Crystal; Case; Method; Remark; Initial-state chemical shift of the In 1s binding energy from its mean in the defect-free film [eV]; Initial-state indium 1s core-electron binding energy minus that of the same atom without the defect [eV]
amorphous InGaZnO4 (cooled at 270 K/ps); "In atom (bonded to 6 O; 2.75 Å from the defect) at interstitial H (charge -1; as a hydroxyl; nearest metals Ga at 2.5 Å, Zn at 2.6 Å, Zn at 2.7 Å, In at 2.7 Å and Zn at 2.8 Å)"; DFT (r2SCAN); "not checked against measurements; a learned potential made the glass; it may ionize in a larger cell; metals trap two of the electrons, and in HSE06 such forms are almost never as stable as charge +1; includes a lasting rearrangement of the glass; without the cell's charged background, about 0.2 eV higher per unit of positive charge; with the core hole its sign may differ"; 0.37; 0.42